Within r2SCAN, P at the Σ3 (112)[1-10] symmetric tilt grain boundary in fcc Ir (substituting for Ir 1.4 Å from the boundary plane, one solute atom per 0.72 nm²) (remark: this method missed its lab check) is found to have a segregation energy from a substitutional site in bulk Ir (negative if bound) of -0.81 eV.
copper at the coincidence-lattice interface of iridium (111) with the nitrogen-terminated (111) face of TiN (solute coverage 1 atom per 1.02 nm², 16:13 coincidence cell, 13.9° rotation, TiN strained 0.8% and 0.8%) was studied in r2SCAN (remark: not checked against measurements; an idealized interface, with no sites tried inside the TiN), where its segregation energy from a substitutional site in bulk Ir (negative if bound) (most stable site) equals -0.92 eV.
thorium at the coincidence-lattice interface of iridium (111) with the oxygen-terminated (0001) face of α-quartz SiO2 (solute coverage 1 atom per 0.83 nm², 13:4 coincidence cell, 13.9° rotation, SiO2 strained -0.4% and -0.4%) was studied in RPBE (remark: not checked against measurements; an idealized interface, with no sites tried inside the SiO2; the partner has distorted), where its segregation energy from a substitutional site in bulk Ir (negative if bound) (most stable site) equals -6.94 eV.
S at the Ir(111)‖3C-SiC(111) coincidence interface, SiC being Si-terminated (most compressed Ir site, solute density 1/0.77 nm⁻², coincidence cell 4:3, twist 30°, ε(SiC) = 1.9%, 1.9%) was studied in r2SCAN (remark: not checked against measurements; an idealized interface, with no sites tried inside the SiC; the solute relaxes over 1 Å off that site), where its segregation energy from a substitutional site in bulk Ir (negative if bound) equals -0.69 eV.
S-doped Ir(111)/bcc Ta(110) coincidence interface (replacing iridium 0.9 Å away from the interface, one solute atom every 0.77 nm², tantalum strained 0.8% and -1.3% to fit a 6:5 ratio of surface cells at 19.5° rotation) was studied in r2SCAN (remark: not checked against measurements; an idealized interface, with no sites tried inside the Ta), where its segregation energy from a substitutional site in bulk Ir (negative if bound) equals -1.38 eV.